| Compound | Space group | Case | Theory | Result |
|---|---|---|---|---|
| K₂LiSrBr₅ | Cmc2₁ | - | r²SCAN+rVV10 shifted to the HSE06 gap | direct absorption edge (α = 1 μm⁻¹) 5.63 eV; computed offset of the absorption onset above the band gap 0.10 eV; direct absorption edge (α = 10 μm⁻¹) 6.58 eV; absorption coefficient at 589 nm from direct transitions 0.00 per μm; η_max of an ideal 0.5 μm thick solar cell (direct transitions only) 0.0 % |
| PtSe2Cl2 | C2/m | - | DFT-HSE06 | computed energy gap 1.54 eV |
| AuScSnSeS₂ | Cmcm | - | DFT-r2SCAN | electron effective mass for density of states calculations 1.5 m_e; effective density of states in the conduction band at 300 K 4.7e+19 per cm³; energy distance from the lowest conduction band to the next 0.00 eV; hole eff. mass 0.39 m_e; DOS effective mass m*_DOS (holes) 0.71 m_e; N_v at 300 K 1.5e+19 per cm³ |
| Ce2Ir3Si5 | Ibam | - | DFT-r2SCAN | maximum integrated spin magnetization within an atomic sphere 0.65 μB; energy by which the best altermagnetic configuration is favored over the best non-altermagnetic one -4.6 meV per magnetic atom |
| Y3Zn3Ga | Imm2 | - | DFT-r2SCAN | plasma frequency 3.86 eV; root mean square (RMS) electron velocity on the Fermi surface 4.04 ×10⁵ m/s; product of electrical resistivity ρ and carrier mean free path λ 14.6 ×10⁻¹⁶ Ω m²; plasma frequency along the direction where it is lowest 2.46 eV; maximum plasma energy ħω_p 5.02 eV; resistivity–mean free path product along the best axis 9.33 ×10⁻¹⁶ Ω m² |
| Na₅Tb₄Si₄O₁₆F | I4̄ | - | DFT-r2SCAN | electron band mass 0.52 m_e |
| Mg12In3Sn | P4/mmm | - | DFT-r2SCAN | mean Bader atomic volume of magnesium 10.8 Å³; mean Bader atomic volume of indium 56.3 Å³; mean Bader atomic volume of tin 57.1 Å³ |
| Sr2LaGe6 | P6/mmm | - | DFT-r2SCAN | interband contribution to ε_2 at 3 eV 8.7; interband contribution to ε_2 at 5 eV 6.7 |
| Ba2Ni3F10 | C2/m | - | r²SCAN+U | electron band mass 14.00 m_e |
| La₆BiSb₅ | C2/m | 121Sb Mössbauer effect | r²SCAN+rVV10 | average isomer shift relative to InSb 1.06 mm/s |
| Cu₂VBr₆ | C2/c | - | r²SCAN+U+rVV10 | formation energy from the elements -0.64 eV/atom |
| SrCaPt₄ | F4̄3m | - | DFT-r2SCAN | elastic stiffness C11 201 GPa; elastic stiffness C12 108 GPa; elastic stiffness C44 68.3 GPa |
| La₂TaRh₃Ge₄ | P4̄m2 | - | DFT-r2SCAN | main component V_zz of the EFG tensor at La 3.13 ×10²¹ V/m²; asymmetry parameter of the electric field gradient at La 0.71; magnitude of C_Q(La) 15.6 MHz; highest La NQR frequency 3.16 MHz; main component V_zz of the EFG tensor at Ta 4.67 ×10²¹ V/m²; asymmetry parameter of the electric field gradient at Ta 0.00 |
| Au8Sn2Ge | C2/m | - | DFT-r2SCAN | Au-5d N(E_F) per eV per Au atom 0.092; Sn-5s N(E_F) per eV per Sn atom 0.10; Sn-5p N(E_F) per eV per Sn atom 0.48; Ge-4s N(E_F) per eV per Ge atom 0.080; Ge-4p N(E_F) per eV per Ge atom 0.44 |
| LiNiN | Pmc2₁ | - | DFT-r2SCAN | V/N 12.7 Å3/atom |
| Rh₂Ir₃Pt₂ | Cmmm | - | DFT-r2SCAN | R(450 nm) 76 %; R(550 nm) 78 %; R(633 nm) 79 %; R(650 nm) 79 % |